At the HSE06 hybrid DFT level, Cs2CuBrCl6 (I4/mmm) shows a length of lattice vector a of 7.696 Å, a cell parameter along the c axis of 10.98 Å, a crystal density of 3.178 g/cm3, an average nearest-neighbor distance of 2.569 Å, a distance from cesium to the closest atom in its first coordination shell of 3.866 Å and a longest Cs bond length in the first coordination shell of 3.903 Å.